DFT results

## (001)-oriented polar orthorhombic Hf0.5Zr0.5O2 (space group Pca2_1) between short-circuited titanium-terminated TiN(111) electrodes, 8 cation layers, ordered alloy, rock-salt TiN pseudomorphic to the film, abrupt, single domain, P = 0 for cubic fluorite, electrode metal of the first plane at the top interface substituted by W, P pointing away from the top interface
spin-polarized r²SCAN+rVV10 on geometries relaxed without spin results
remark: the same calculation in HSE06 missed its lab check; the film became distorted at an interface
φ_Bn at the interface where P points from the electrode into the film: 1.33 eV
Schottky barrier for electrons Φ_Bn (P toward the contact): 0.37 eV
hole barrier Φ_h at the interface with negative bound polarization charge: 3.24 eV
hole Schottky barrier height with polarization pointing toward the interface: 4.19 eV